Simulation summary

FeSc2Sn2Tl4 (space group I4/mmm) was studied in TM (remark: doubtful: the cell isn't fully relaxed), where its density of states within about 0.2 eV of the Fermi level equals 0.510 states/eV per atom, its spin polarisation near the Fermi level equals -1.01 % and its largest spin moment on one atom equals 1.999 μB.
BaZnO2 (space group P3121) (-1% uniaxial strain along [0001]) was studied in WC, where its mean electron mass equals 0.35 m_e.
Within PBEsol+SOC, Pd3Co2In2 (space group C2/m) (-3% biaxial strain in the (100) plane) is found to have a net moment of 0.43 μB/atom.
HfVO4 (space group P-421m) was studied in r²SCAN, where its energy of formation equals -3.21 eV/atom.